Computed values

1T-VSe2 (space group P-3m1, no. 164), substitutional P impurity at the Se site, substituted fraction x = 1/18
functional: r2SCAN+D3(BJ)-ATM
density of states within about 0.4 eV of the Fermi energy: 0.509 states/eV per atom
degree of spin polarisation around E_F: 67.62 %
M_tot per cell: 8.906 μB
largest atomic spin magnetic moment: 1.286 μB

La5YAs6 (space group C2/m, no. 12), neutral Y self-interstitial, cell size N_atoms = 36
functional: HSE06
density of states within about 0.4 eV of the Fermi energy: 0.198 states/eV per atom

ZrP (space group R3m, no. 160), neutral P vacancy (site 2 of 2), 28-atom host supercell, P-rich regime
functional: PET-OMAD-S (machine-learned potential)
formation energy E_f: 3.5 eV

V2MnPd8, thin (100)-oriented layer, around 13 Å in thickness, indices relative to the ordered structure's axes
functional: HSE12s
remark: doubtful
vacuum work function: 4.0 eV

CaScPt2Al(100) slab (space group I-4m2, no. 119), slab thickness = 12.5 Å
functional: r2SCAN
density of states within about 0.2 eV of the Fermi energy: 0.533 states/eV per atom

Ba2BiSbO6(010) slab (space group C2/m, no. 12), slab thickness = 12.0 Å
functional: r2SCAN+D4
remark: doubtful: it includes the strain energy of another functional's geometry
surface energy σ: 1.0 J m-2

Ta5Cu4Ge4(101) slab (space group I4/m, no. 87), slab thickness = 10.3 Å
functional: PET-OMat-S (machine-learned potential)
surface energy σ: 1.9 J m-2

SrSn4(110) slab (space group Cmcm, no. 63), slab thickness = 4.6 Å
functional: r2SCAN
vacuum work function: 3.5 eV

SrGe2O5 (space group P-1)
functional: HSE06
calculated widest band gap in the vicinity of the Fermi level: 4.341 eV
calculated energy gap between occupied and unoccupied states: 4.341 eV

YSc2S3(11-20) slab (space group P-3m1, no. 164), slab thickness = 7.4 Å
functional: HSE06
calculated energy band gap: 0.0 eV

LiBa2ReN4 (space group P21/m), W substituting for Re, 12.5% W
functional: HISS
calculated energy gap between occupied and unoccupied states: 1.940 eV
M_tot per cell: 1 μB
largest atomic spin magnetic moment: 0.601 μB

Ca3Mg4La(110) slab (space group P4/mmm, no. 123), slab thickness = 8.3 Å
functional: r2SCAN
⟨d_NN⟩: 3.367 angstrom
film thickness measured between the outermost atomic centers: 5.649 angstrom
minimum nearest-neighbour distance: 3.315 angstrom